DFT results

According to r2SCAN shifted to the HSE06 gap, Fr₂NaGa₃F₁₂ in R3̄m, rhombohedral has a refractive index for 589 nm light polarised normal to the c axis of 1.48 and a n (E ∥ c, λ = 589 nm) of 1.49.
According to r2SCAN shifted to the HSE06 gap, TlAg₂RhF₈ in P2/m, monoclinic has an index of refraction at 589 nm along a principal axis tilted 38° from a of 1.93, an index of refraction along b at a wavelength of 589 nm of 2.20 and a refractive index at 40° from [001] at a wavelength of 589 nm of 2.33.